DFT results

non-crystalline SiO2 carrying 4.1 OH per nm² of surface, C atom (in C4H12NSi; bonded to 3 H and C; one of 2 alike) of the adsorbed product of the step O-H* + SiH2(NEt2)2 → O-SiH2(NEt2)* + HNEt2, adsorbate coverage of 0.69 per nm² / PBEsol ΔSCF on r2SCAN+rVV10 geometries (remark: not checked against measurements; one small patch, and a learned potential made the glass; the surface is metastable, as it has a lower form; the product may have lower forms) / core-level C 1s binding-energy shift (relative to C bonded to 3 H and C in gaseous SiH2(NEt2)2): -0.10 eV
dimerized Si(100) (2×1) with a monolayer of H, one on each dimer atom, C atom (in C5H13O2Si; bonded to 3 H and C) of the adsorbed product of the step Si-H* + Si(nPr)(OMe)3 → Si-Si(nPr)(OMe)2* + MeOH, adsorbate coverage of 0.85 per nm² / PBEsol ΔSCF on r2SCAN+rVV10 geometries (remark: not checked against measurements; the product may have lower forms) / core-level C 1s binding-energy shift (relative to C bonded to 3 H and C in gaseous Si(nPr)(OMe)3): -0.85 eV